| Formula | Symmetry | Case | Theory | Remark | E_vac − E_F [eV] |
|---|---|---|---|---|---|
| Al₂PtCa | - | (11-20) film, thickness: approx. 9 Å, indexing: ordered cell, substitution: In for outermost Al | DFT (PBEsol) | - | 3.83 |
| (101̄0) GaTi₂N MAX phase surface | - | 7.7 Å thick | DFT (PBEsol) | - | 3.99 |
| (100) tetragonal AlPt₂CaGe surface | P4/nmm, no. 129 | 8.2 Å thick | DFT (PBEsol) | - | 3.96 |
| MoW₂Ta₃ | - | (100) film, thickness: approx. 8 Å, indexing: ordered cell, substitution: Nb for outermost W | DFT (PBEsol) | - | 3.75 |
| MoTiC | - | (110) film, ~8 Å thick, outermost Ti replaced by Hf | hybrid DFT (HSE06) | doubtful | 3.11 |
| V6Mo | C2/m | (100) surface, 8.9 Å film | DFT (r2SCAN) | - | 3.92 |
| (112̄0) trigonal BiIn₂Ni₂ surface | P3m1, no. 156 | 4.4 Å thick | DFT (r2SCAN) | - | 4.16 |
| Al₂Au | - | (311) film, ~13 Å thick, outermost Al replaced by In | HISS+SOC | - | 4.65 |
| (100) tetragonal Co₂Ti₂Y surface | I4/mmm, no. 139 | 4.1 Å thick | BEEF-vdW | - | 2.97 |
| (100) monoclinic Pd₇Sc₃ surface | C2/m, no. 12 | 7.0 Å thick | WC | - | 3.38 |
| Pd6Ag2B | Fm-3m | (111) surface, 9.3 Å film | HSE12s | - | 4.72 |
| (112̄0) rhombohedral InPd₂Sr surface | R3̄m, no. 166 | 11.5 Å thick | HSE12s+SOC | - | 3.56 |
| TiVGe | Pnma | (100) surface, 6.6 Å film | DFT (PBEsol) | doubtful: the cells may be in different spin or electronic states, so their differences needn't come from the stated change | 3.22 |
| V3S2 | I4/mmm | sheet, 3 layers | r²SCAN+D3(BJ) | - | 4.36 |
| Co6Pd | R-3m | (11-20) surface, 6.3 Å film | DFT (PBEsol) | - | 4.63 |
| K2TcCl6 | - | (111) film, about 11 Å thick, with Rb for the outermost K | DFT (r2SCAN) | - | 5.22 |